Calculated properties

InAuLa2Te5 (space group Cmc2_1) was studied in r2SCAN+rVV10, where its calculated E_g^dir equals 0.60 eV and its calculated band-gap energy (incl. SOC) equals 0.42 eV.